Calculated properties

We ran DFT-r2SCAN on La$_3$Ir$_2$Pt$_2$Ge$_4$ (No. 71) and found that its wavelength (dip in reflectance) is 530 nm and its reflectance (dip in reflectance) is 39 %.
We ran r2SCAN+U+rVV10 on C$_6$H$_{10}$CoN$_2$O$_8$ (No. 15) and found that its mean Bader charge (N) is -1.32 e, its mean Bader charge (H) is 0.54 e, its mean Bader charge (Co) is 1.43 e, its mean Bader charge (C) is 0.98 e and its mean Bader charge (O) is -1.27 e.
When InRuF6 (R-3) is calculated with DFT-r2SCAN, the electrons per atom (filled shells, In 5s) is 0.4, the band centre from the valence band top (filled shells, In 5s) is -8.06 eV, the electrons per atom (filled shells, In 5p) is 0.5, the band centre from the valence band top (filled shells, In 5p) is -6.54 eV, the electrons per atom (filled shells, Ru 4d) is 6.0 and the band centre from the valence band top (filled shells, Ru 4d) is -2.27 eV.
When CuC10N2H6Br6 (P-1) is calculated with r2SCAN+rVV10, the nearest neighbours (C–H) is 1.08 Å, the nearest neighbours (C–N) is 1.33 Å, the nearest neighbours (C–C) is 1.38 Å, the nearest neighbours (C–Br) is 1.88 Å, the nearest neighbours (Cu–N) is 1.95 Å and the nearest neighbours (Cu–Br) is 2.45 Å.
We ran r2SCAN+U on V2SiO4 (Fd-3m) and found that its bulk modulus is 204 GPa.
When MnP-type zirconium monotelluride (No. 62) is calculated with DFT-r2SCAN, the mean Bader basin volume (Zr) is 17.4 Å³ and the mean Bader basin volume (Te) is 32.2 Å³.
We ran DFT-r2SCAN on Pd12Ag3Au (P4/mmm) and found that its states at the Fermi level per eV per atom of its element (Pd 4d) is 1.20, its states at the Fermi level per eV per atom of its element (Ag 4d) is 0.054 and its states at the Fermi level per eV per atom of its element (Au 5d) is 0.13.
We ran DFT-r2SCAN on SrCu2Zn4 (I4/mmm) and found that its mean Bader basin volume (Sr) is 16.7 Å³, its mean Bader basin volume (Cu) is 15.3 Å³ and its mean Bader basin volume (Zn) is 16.4 Å³.